a test of r²SCAN+U's magnetic order (no splitting calculated) run on FeMoO4 in P-421m (remark: not an altermagnet) finished: mean altermagnetic splitting in HSE06 = 0.000 eV